(O2)_i in a-InZnO (In:Zn = 1:5) by HISS (remark: a learned potential made the glass; not checked against measurements, and a related check on crystals missed) -> standard deviation over sites beside voids of the effective correlation energy U 0.75 eV